{"formula": "body-centered cubic Mo", "case": "Pt as a dilute alloying solute", "xc": "r2SCAN meta-GGA", "heat of solution of Pt on Mo's site [eV]": 0.35, "heat of solution of Pt on Mo's site at saturation [eV]": 1.05, "change of volume by one atom of Pt on Mo's site [Å³]": -0.3}